SnIrS3 (space group P2_1/m, No. 11) was studied in r²SCAN+rVV10, where its elastic modulus c46 equals 2.8 GPa.
Within DFT (r2SCAN), La6CO3N2 (space group C2/m, No. 12) is found to have an elastic modulus c44 of 75.6 GPa, an elastic modulus c55 of 61.0 GPa, an elastic modulus c66 of 62.1 GPa, an elastic modulus c15 of 10.1 GPa, an elastic modulus c25 of -2.8 GPa and an elastic modulus c35 of 0.8 GPa.
Within r²SCAN+rVV10, C13H12Cl2N4OPb (space group P-1, No. 2) is found to have an elastic modulus c45 of 2.4 GPa, an elastic modulus c46 of 2.7 GPa and an elastic modulus c56 of -3.0 GPa.
Rb4CdCl6 (space group R-3c, No. 167) was studied in r²SCAN+rVV10, where its elastic modulus c11 equals 31.5 GPa, its elastic modulus c12 equals 13.2 GPa, its elastic modulus c13 equals 12.2 GPa, its elastic modulus c33 equals 41.3 GPa, its elastic modulus c44 equals 12.6 GPa and its elastic modulus c14 equals -0.6 GPa.
Within DFT (r2SCAN), La2Y3Au2 (space group C2/m, No. 12) is found to have an elastic modulus c46 of -1.4 GPa.
PdAu6Al2 (space group C2/m) was studied in DFT (r2SCAN), where its elastic modulus c44 equals 36.1 GPa, its elastic modulus c55 equals 28.8 GPa, its elastic modulus c66 equals 44.4 GPa, its elastic modulus c15 equals 6.1 GPa, its elastic modulus c25 equals 1.4 GPa and its elastic modulus c35 equals 3.9 GPa.
Within DFT (r2SCAN), ScZr2NbZn8 (space group R3m) is found to have an elastic modulus c11 of 210 GPa, an elastic modulus c12 of 70.8 GPa, an elastic modulus c13 of 66.5 GPa, an elastic modulus c33 of 210 GPa, an elastic modulus c44 of 67.3 GPa and an elastic modulus c14 of 0.4 GPa.
Within DFT (r2SCAN), Co2Ru2Ir5 (space group P-1, No. 2) is found to have an elastic modulus c45 of -0.9 GPa, an elastic modulus c46 of 42.6 GPa and an elastic modulus c56 of 3.1 GPa.